Simulation summary

When Ag on Ga's site in zinc-blende GaAs (space group F-43m) is calculated with r²SCAN, the distance from the Ag atom to its nearest neighbour, As (charge -1) is 2.49 Å, the displacement of the Ag atom from the lattice site (charge -1) is 0.01 Å, the distance from the Ag atom to its nearest neighbour, As (charge -2) is 2.48 Å and the displacement of the Ag atom from the lattice site (charge -2) is 0.02 Å. We ran DD-RSH-CAM on Ag at the Al position in CuAu-ordered GaAlAs2 (alloy with ordered site occupancies) (remark: this charge state isn't settled) and found that its distance from the Ag atom to its nearest neighbour, As (charge -2) is 2.53 Å and its displacement of the Ag atom from the lattice site (charge -2) is 0.02 Å.